[r2SCAN meta-GGA] Zr₂NiAu₃Al₂ [P3m1], neutral zirconium vacancy (next to 6 Al, 7 Au and 1 Ni), 32 atoms/cell: DOS near EF (about ±0.4 eV) = 0.433 states/eV per atom